At the RPBE on rescaled rev-vdW-DF2 geometries level, one B atom in Cu(110) (substitutional site, top surface layer) (remark: the same calculation in rev-vdW-DF2 missed its lab check on pure metals; reference state: a whole plane shifted sideways, so it may depend on the slab's size) shows an energy of segregation from the corresponding site 3.7 Å deep to this site (negative if favorable) of -0.71 eV.